Hg on Si's site in zinc-blende SiGe (F-43m) (an ordered alloy, in its lowest form at each charge) was studied in HSE06 (remark: the spin is unsure; it may have changed its form; not checked against measurements), where its (0/-1) charge transition level above the VBM at +1% strain under uniaxial stress along [110], most favorable defect orientation equals 0.334 eV.
An iridium substitutional (Ir_Si) in diamond cubic elemental silicon (Fd-3m) (most favourable atomic arrangement for each defect charge) was studied in HSE06 (remark: the spin is unsure; it may have changed its form), where its (0/-1) charge transition level above the VBM at +1% strain under uniaxial stress along [110], most favorable defect orientation equals 0.836 eV.
Se on C's site in C (Fd-3m) (in its lowest form at each charge) was studied in HSE06 (remark: it may have changed its form), where its (+2/+1) charge transition level above the VBM at +1% strain under uniaxial stress along [110], most favorable defect orientation equals 2.670 eV.